revTPSS run on La3BiIn4O12 in Pm (remark: doubtful: it includes the strain energy of another functional's geometry) finished: energy of mixing from LaInO3 and BiInO3 in the Pnma structure = 1.567 meV/atom